According to r²SCAN+SOC, an isolated sheet of PbGeSe₂Te (two monolayers in the same orientation, selenium above tellurium) (remark: doubtful) has a work function of 5.92 eV.
At the r²SCAN+D3(BJ) level, a sheet of SnSeTe (two layers, parallel, Te over Sn) (remark: doubtful) shows a work function of 5.53 eV.
At the DFT (LDA) level, an isolated sheet of NbSe₂ (niobium(IV) selenide) shows a work function of 5.78 eV.
At the DFT (LDA) level, a sheet of ZrSeTe (two layers, turned 180°, Se over Se) (remark: doubtful) shows a work function of 5.11 eV.
At the DFT-PBEsol level, an isolated sheet of TaS₂ (tantalum disulphide) (double layer, 180° relative rotation, S facing a hollow of the other layer) shows a work function of 6.04 eV.
At the DFT (LDA) level, an isolated sheet of PtClBr (two monolayers stacked with a 180° twist, bromine above platinum) (remark: doubtful) shows a work function of 5.51 eV.
According to rev-vdW-DF2, an isolated sheet of CdSiSeTe₂ (two monolayers in the same orientation, tellurium above silicon) (remark: doubtful) has a work function of 4.75 eV.
At the DFT (LDA) level, a sheet of GeSb2Te4 (two layers, turned 180°, Te over Sb) (remark: doubtful) shows a work function of 4.23 eV.
According to rSCAN, a sheet of GeBiSbSe4 (two layers, parallel, Se over a deeper Se) (remark: doubtful) has a work function of 4.85 eV.
According to DFT-PBE, an isolated sheet of HfSeTe (two monolayers in the same orientation, tellurium above hafnium) (remark: doubtful) has a work function of 4.85 eV.
At the DFT-r2SCAN level, an isolated sheet of TiSe₂ (titanium(IV) selenide) (2L, parallel orientation, Se eclipsing Se) shows a work function of 5.43 eV.
According to PBE+D3(BJ), a sheet of VS2 has a work function of 5.89 eV.
At the rev-vdW-DF2 level, a sheet of GeSb2Se4 (two layers, parallel, Se over Se) (remark: doubtful) shows a work function of 4.72 eV.
At the DFT-PBE level, an isolated sheet of NbOS (double layer, 180° relative rotation, O facing a hollow of the other layer) (remark: doubtful) shows a work function of 6.02 eV.
According to rev-vdW-DF2, a sheet of C (two layers, parallel, C over C) (remark: doubtful) has a work function of 4.43 eV.
At the DFT-r2SCAN level, an isolated sheet of Cd₂AsBr (2L, parallel orientation, Cd eclipsing Cd) (remark: doubtful) shows a work function of 4.60 eV.
According to rev-vdW-DF2, an isolated sheet of GeBi₂SeTe₃ (two monolayers stacked with a 180° twist, tellurium above bismuth) (remark: doubtful) has a work function of 4.50 eV.
At the PBE+D3(BJ) level, an isolated sheet of TaSe₂ (tantalum(IV) selenide) shows a work function of 5.36 eV.
According to DFT (LDA), a sheet of TiSSe (two layers, parallel, Se over Ti) (remark: doubtful) has a work function of 5.73 eV.
According to PBE+D3, a sheet of Ge2P2Te (two layers, parallel, P over P) has a work function of 4.93 eV.
At the rev-vdW-DF2 level, a sheet of FeBr2 shows a work function of 5.41 eV.
According to r²SCAN+SOC, an isolated sheet of ScGe₂SbS₅ (two monolayers in the same orientation, sulfur above scandium) (remark: doubtful) has a work function of 6.52 eV.
According to rev-vdW-DF2, an isolated sheet of CrPI (double layer, 180° relative rotation, P facing a hollow of the other layer) (remark: doubtful) has a work function of 4.57 eV.
At the PBE+D3(BJ) level, an isolated sheet of VAsBr (double layer, 180° relative rotation, As facing a hollow of the other layer) (remark: doubtful) shows a work function of 4.08 eV.
According to PBE+D3(BJ), an isolated sheet of BeSiCS (2L, parallel orientation, S eclipsing S) (remark: doubtful) has a work function of 4.89 eV.
At the PBE+D3(BJ) level, an isolated sheet of InPN₂ (remark: doubtful) shows a work function of 4.17 eV.
According to DFT (LDA), an isolated sheet of NbS₂ (niobium(IV) sulfide) (two monolayers stacked with a 180° twist, sulfur above sulfur) has a work function of 6.21 eV.
At the PBE+D3(BJ) level, an isolated sheet of SbGaSe₂Te (two monolayers in the same orientation, selenium above tellurium) (remark: doubtful) shows a work function of 4.23 eV.
At the DFT (LDA) level, a sheet of GeSb2S4 (two layers, parallel, S over Sb) (remark: doubtful) shows a work function of 5.02 eV.
At the vdW-DF-cx level, an isolated sheet of TiS₂ (titanium disulphide) (bilayer, parallel stacking, S above subsurface S) shows a work function of 5.90 eV.
According to PBE+D3(BJ), a sheet of Bi3N4 (two layers, parallel, N over Bi) has a work function of 6.17 eV.
At the rev-vdW-DF2 level, an isolated sheet of GeSb₂STe₃ (two monolayers in the same orientation, tellurium above antimony) (remark: doubtful: the k-mesh, or the interpolation on it, may be too coarse) shows a work function of 4.40 eV.